Hf2PdAu3 (P4mm)
functional: PBEsol
room-temperature resistivity: 19 μΩ cm

Ba2C3 (Pnnm)
functional: r2SCAN
average volume per atom: 23 Å³/atom